{"formula": "Fd-3m Si with [Be_Si] = 1.5×10²¹ cm⁻³ (3.12% of lattice sites)", "case": "periodic array of neutral dopants, at the undoped r2SCAN lattice, no spin-orbit coupling", "xc": "TASK on r2SCAN geometries", "remark": "not checked against measurements", "doping-induced shift of the lowest sublevel of the split valence band edge [eV]": -0.916, "spectral weight w of the lowest-lying state split from the VB edge [%]": 8, "shift caused by doping in the second lowest of the levels split from the top of the valence band [eV]": 0.370, "weight of the second-lowest split VBM level in the spectral function [%]": 91}
{"formula": "hydroxyl-terminated α-Al2O3(0001) (15.3 μ-OH/nm²)", "case": "band of the C-C stretch of CH bonded to two C and Ru (mixed with the bend of CH bonded to two C and Ru; the lower in wavenumber of 2 such; 2 modes per cell) at the reacting site after the step O-H* + Ru(EtCp)2 → O-Ru(EtCp)* + EtCpH, 1.4 nm² cell", "xc": "PBEsol", "remark": "not checked against measurements; the product may have lower forms", "integrated IR absorption intensity per cell, polarised along the surface normal [km/mol]": 0.1}
{"formula": "gaseous Hf(iPr)(NMe2)3", "case": "name: tris(dimethylamido)(isopropyl)hafnium", "xc": "ωB97M-V without VV10//ωB97X-D3(BJ)", "net dipole moment [D]": 1.51}
{"formula": "P diffusion along the coincidence interface of Rh(111) with Ti-terminated TiN(111)", "case": "matched at 16:13 surface cells, rotated by 13.9°, TiN strained by -0.4% and -0.4%", "xc": "r2SCAN", "remark": "this method missed its lab check; an idealized interface; may depend on the cell's width", "segregation energy relative to the most stable site in bulk Rh (negative = favourable) [eV]": -0.63}
{"formula": "splitting of the Si–Si bond of the SiGe model cluster SiF3-Si(SiH3)2GeH3 in water with HF2⁻ as the etching species", "case": "3 further explicit waters, etchant at 1 mol/L, associative path", "xc": "PBE0-D3(BJ)/SMD//B3LYP-D4", "remark": "this method missed its lab check", "ΔGRC relative to isolated reactants (T = 25 °C) [kJ/mol]": 28.1, "Gibbs free energy of the first intermediate (adduct) relative to the separated reactants at 25 °C [kJ/mol]": -10.1, "ΔG‡ of TS2 (Si–F bond making with H transfer, 25 °C) measured from the separated reactants [kJ/mol]": 16.7, "Gibbs energy ΔG of the 2nd intermediate (addition complex) relative to the infinitely separated reactants at 25 °C [kJ/mol]": -0.1, "ΔG of the third saddle point relative to separated reactants, breaking of the Si-Si bond, 25 °C [kJ/mol]": 24.4, "relative Gibbs energy of IM3 at 25 °C (bond broken, new group bound to the center, separated reactants = 0) [kJ/mol]": -0.5}
{"formula": "hcp cobalt", "sg": "P6_3/mmc, no. 194", "case": "rhenium–vacancy pair, in the lowest form on its migration path", "xc": "RPBE", "remark": "a rival form or path lies close; this method missed its lab check", "P_min, lowest principal value of the elastic dipole tensor Pij (P > 0 for expansion) [eV]": -1.8, "P2, elastic dipole tensor eigenvalue with P1 ≤ P2 ≤ P3 (positive for expansion) [eV]": -0.5, "P1 (elastic dipole principal values ordered P1 ≥ P2 ≥ P3, positive for dilatation of the crystal) [eV]": 0.9}
{"formula": "Ge(100)-(2×1):I with one I on each dimer atom", "case": "etch step Cl2(g) → Cl (on a further I) + Cl (on the site's own Ge), with none of the surface's bonds parted, and I-I formed (the first reaction of Cl2 near the Ge-Ge dimer bond of (*Ge)2(*GeI)GeI), 1.28 nm² cell", "xc": "transition-state theory on rev-vdW-DF2//r2SCAN+rVV10", "remark": "r2SCAN+rVV10 missed its lab check on barriers; a lower path may exist; another bond may react more easily", "log10 of the gas-surface reaction rate per open site in s⁻¹ at 1 Torr and 25 °C, gas phase as the initial state": -7.7, "log10 of the gas-surface reaction rate per open site in s⁻¹ at 1 Torr and 250 °C, gas phase as the initial state": -3.6, "log10 of the gas-surface reaction rate per open site in s⁻¹ at 1 Torr and 600 °C, gas phase as the initial state": -1.3, "log10 of the rate constant (s⁻¹) from the adsorbed state at 25 °C": -2.0, "log10 of the rate constant (s⁻¹) from the adsorbed state at 250 °C": 3.8, "log10 of the rate constant (s⁻¹) from the adsorbed state at 600 °C": 6.8}
{"formula": "interstitial Cl in amorphous In-Ga-Zn oxide (In:Ga:Zn = 3:2:1)", "case": "mean over sites, Fermi level at the conduction band minimum, against ½Cl2", "xc": "HISS", "remark": "a learned potential made the glass; not checked against measurements", "E_form, charge state -1 [eV]": -1.12}
{"formula": "(101) face of α-cristobalite SiO2, hydroxylated with 4.9 single silanols per nm², then loaded with 2.5 HCl per nm²", "case": "one impact of a neutral 25 eV Ar atom, incident along the normal, on a line that passes 1.64 Å from O 0.3 Å below the top and 1.97 Å from H at the top, slab at 0 K", "xc": "RPBE on r2SCAN geometries", "remark": "not checked against measurements; a longer run might end differently; one trajectory, not a mean", "energy of the relaxed post-impact slab and all outgoing species at rest, relative to the initial slab plus the isolated projectile [eV]": 0.52}
{"formula": "Sn atom inserted into amorphous ZrO2", "case": "charge +1, mean over cells' lowest sites", "xc": "r2SCAN", "remark": "this method missed its lab check; a learned potential made the glass; charge or spin leaves the guest in some cells", "nearest-neighbor distance of Sn [Å]": 2.12}
{"formula": "B atom inserted into amorphous ZrB2", "case": "relaxed from the largest voids, mean over sites", "xc": "r2SCAN", "remark": "a learned potential made the glass", "Bader charge of B at the saddle point of the lowest-barrier hop [e]": -0.73, "V_Bader(B) at the lowest-barrier saddle point [Å^3]": 10.9, "magnetic moment of B at the saddle point of the lowest-barrier hop [μB]": 0, "shortest interatomic distance to B at the saddle point of the minimum-barrier jump [Å]": 1.66}
{"formula": "otherwise H-covered Si(001) with a (2×1) reconstruction", "case": "reaction SiF4(g) → SiF3* + F* (dissociative adsorption) at neighbouring atoms of two dimers in one row (bare Si and bare Si), 2.36 nm² cell", "xc": "HSE06-D3(BJ)//r2SCAN+rVV10", "remark": "r2SCAN+rVV10 missed its lab check on barriers", "activation energy from the adsorbed state [eV]": 0.48, "energy of the transition state above the separated reactants [eV]": 0.19, "ΔE‡_rev [eV]": 2.34, "overall barrier height, largest energy difference between any state and a later, higher one [eV]": 0.48}
{"formula": "HZO (HfZrO4)", "sg": "Pc, no. 7", "case": "defect pair of substitutional yttrium on the hafnium site and substitutional tantalum on the hafnium site, an ordered alloy, in its lowest form at each charge", "xc": "HSE06", "remark": "not checked against measurements", "formation energy change ΔE_form of the defect in charge state 0 for a -1.5% hydrostatic change in cell volume [meV]": 66, "formation energy change ΔE_form of the defect in charge state 0 for a +1.5% hydrostatic change in cell volume [meV]": -69, "formation enthalpy change of the defect in charge state 0 with -2% equibiaxial strain in the (001) plane [meV]": 110, "formation enthalpy change of the defect in charge state 0 with +2% equibiaxial strain in the (001) plane [meV]": -139, "ΔEf (q = 0) at -1% strain under uniaxial stress along [100] [meV]": 19, "ΔEf (q = 0) at +1% strain under uniaxial stress along [100] [meV]": -22}
{"formula": "low-density a-InGaZnO4 model with ρ = 4.75 g·cm⁻³", "case": "Zn atom (bonded to 3 O and 1 H; to 4 O without the defect; 1.95 Å from the defect) at an O vacancy holding two H (charge 0; as two H on metals; the missing O was bonded to 2 In, 1 Ga and 1 Zn; nearest metals In at 2.0 Å, Ga at 2.3 Å, Zn at 2.6 Å, In at 2.6 Å and Zn at 3.5 Å)", "xc": "r2SCAN", "remark": "not checked against measurements; a learned potential made the glass; includes a lasting rearrangement of the glass; with the core hole its sign may differ", "initial-state contribution to the Zn 1s binding energy shift from the average over Zn atoms in the defect-free film [eV]": 0.32, "initial-state zinc 1s core-electron binding energy minus that of the same atom without the defect [eV]": 0.51}
{"formula": "bulk solid phase of PdCl2", "sg": "Pnnm", "case": "etch reaction PdCl2(s) + 2 HI(g) → PdI2(g) + 2 HCl(g)", "xc": "HSE06-D3(BJ)//r2SCAN+rVV10", "remark": "only r2SCAN+rVV10 has a lab check's verdict; another spin state is close in energy", "energy of the overall reaction per atom removed [eV]": 1.62}
{"formula": "beryllium- and germanium-codoped wurtzite GaN, with 12.5% and 12.5% of cation sites occupied, respectively", "case": "stress-free, one quasi-random Ga36Be6Ge6N48 cell, single domain", "xc": "r2SCAN+rVV10", "remark": "this method missed its lab check", "d33 [pm/V]": 2.1, "d31 [pm/V]": -1.1, "d15 [pm/V]": -2.5, "piezoelectric strain coefficient d33,f of a laterally clamped film, along c [pm/V]": 1.58}
{"formula": "amorphous In-Ga-Zn oxide (In:Ga:Zn = 5:1:6)", "case": "O atom (neighbours Zn at 2.01 Å (which has 4 O), In at 2.09 Å (4 O), In at 2.24 Å (5 O), In at 2.30 Å (6 O); 2.6 Å from the defect) at an O vacancy holding one H (charge +1; as H on metal; the missing O was bonded to 3 In and 1 Zn; nearest metals Zn at 2.0 Å, In at 2.3 Å, In at 2.4 Å, In at 2.8 Å and In at 2.8 Å)", "xc": "LAK on r2SCAN geometries", "remark": "such values missed their lab check; a learned potential made the glass", "C_Q (e²qQ/h) of ¹⁷O [MHz]": 3.01, "asymmetry parameter η of the electric field gradient tensor": 0.76}
{"formula": "aluminum nitride (AlN)", "sg": "P6_3mc, no. 186", "case": "periodically ordered alloy containing 1 Fe_Al per 8 Al lattice sites, wurtzite structure, neutral Al7FeN8 cell of symmetry P3m1", "xc": "r2SCAN", "remark": "good to about 1 Å³", "volume difference from the pure host crystal per iron atom [Å^3]": 2.7}
{"formula": "gas-phase dissociative ionization e⁻ + TeCl(OtBu) → TeCl + OtBu⁺ (rearranged) + 2 e⁻", "xc": "r2SCAN-D4//ωB97X-D3(BJ)", "remark": "not checked against measurements", "0 K thermochemical threshold energy [eV]": 8.11}
{"formula": "bond-breaking step HCOOH* → CHOH* + O* on oxygen-precovered ruthenium (0001), 5.9 O nm⁻²", "case": "1.02 nm² cell", "xc": "optB88-vdW//rev-vdW-DF2", "remark": "the same calculation in rev-vdW-DF2 missed its lab check on clean surfaces' barriers; the barrier may be too high, as the path starts above the reactants' lowest state", "activation energy from the adsorbed reactant [eV]": 1.22, "reverse reaction barrier with respect to separately adsorbed products [eV]": 0.87, "transition-state energy relative to that on the clean surface, both referenced to the gas phase [eV]": 0.41}
{"formula": "amorphous Ga2O3", "case": "Ga atom (bonded to 5 O; 2.62 Å from the defect) at interstitial H (charge +1; as a hydroxyl; nearest metals Ga at 2.4 Å, Ga at 2.4 Å, Ga at 2.6 Å, Ga at 2.7 Å and Ga at 3.4 Å)", "xc": "r2SCAN", "remark": "not checked against measurements; a learned potential made the glass; without the cell's charged background, about 0.2 eV higher per unit of positive charge; with the core hole its sign may differ", "initial-state contribution to the Ga 1s binding energy shift from the average over Ga atoms in the defect-free film [eV]": 0.71, "initial-state gallium 1s core-electron binding energy minus that of the same atom without the defect [eV]": 0.28}
{"formula": "amorphous TiSi2O6", "case": "reaction Si-O + H2O → Si-OH + H-O of one molecule with one Si-O bond, at one 1.66 Å bond picked for a low transition state, with the attacked Si bonded to 4 O, and the leaving O to 1 Si and 1 Ti at an angle of 142° to the bond", "xc": "PBE0-D3(BJ) on r2SCAN+rVV10 geometries", "remark": "barely checked against measurements; a learned potential made the glass; other bonds change too; probably about 0.2 eV too low, to judge by coupled cluster on molecules; the search is unsure in glasses with a metal; counted from a lower form of the glass", "saddle-point energy (isolated molecule + pristine glass taken as zero) [eV]": 0.07}
{"formula": "rutile stannic oxide", "case": "substitutional arsenic on the tin site, charge +1", "xc": "HSE06 (partly with r2SCAN force constants) + T-matrix", "remark": "not checked against measurements; the defect's scattering is probably a little low; a charged defect's resonance can depend on the cell's size", "f_res,min from the phonon scattering phase shifts, sharp or broad resonance [THz]": 4.7}
{"formula": "elementary step cyclo[C(CH2O)CHCHCHCH]* + O* -> cyclo[C(CHO)CHCHCHCH]* + OH* on the Pt(111) surface", "xc": "r2SCAN+rVV10//rev-vdW-DF2", "remark": "the same calculation in rev-vdW-DF2 missed its lab check", "transition-state energy relative to the separately adsorbed reactants [eV]": 1.38}